Calculations on a complex of a sulfur atom occupying an oxygen lattice site and a silicon atom occupying a hafnium lattice site in m-hafnium oxide (charge -1, spin 1/2, on the O site with 4 Hf at a mean 2.20 Å, about C1 symmetry, nucleus: O with 1 Si at 1.66 Å and 2 Hf at 2.10 to 2.19 Å, 1.66 Å from the atom with the most spin) with r2SCAN on HSE06 geometries (remark: this charge is never the stable one) yield a quadrupole coupling eQVzz/h of ¹⁷O of -3.08 MHz and a net spin on the atom (in its Voronoi cell) of 0.032 electrons.